Simulation summary

- yttrium sulfide (Y4S5) (I4/m): LDA shear modulus 51 GPa, Young's modulus 126 GPa
- intermetallic Mg2Ni3Zn (R-3m): r²SCAN shear modulus 53 GPa, Young's modulus 138 GPa
- hafnium gallium nitride (Hf4GaN2) (Cmcm): r²SCAN shear modulus 103 GPa, Young's modulus 263 GPa
- CuHg2AlSe4 (I-4): r2SCAN+rVV10 shear modulus 20 GPa, Young's modulus 54 GPa
- Mg2Ge3O8 (C2/m): r2SCAN+rVV10 shear modulus 55 GPa, Young's modulus 148 GPa
- AuAsSe (Pca21): r2SCAN+D4 shear modulus 19 GPa, Young's modulus 50 GPa
- half-Heusler TaCoSn: r²SCAN shear modulus 96 GPa, Young's modulus 243 GPa
- CoPSe (Pbca): r2SCAN+rVV10 shear modulus 116 GPa, Young's modulus 275 GPa
- MgHg3S4 (I-42m): r²SCAN shear modulus 16 GPa, Young's modulus 44 GPa
- intermetallic YFe4Al (F-43m): r²SCAN shear modulus 45 GPa, Young's modulus 113 GPa
- LiGe3SbTe5 (Cm): r²SCAN shear modulus 16 GPa, Young's modulus 40 GPa
- ZrGeTe (P4/nmm): r2SCAN+D4 shear modulus 40 GPa, Young's modulus 93 GPa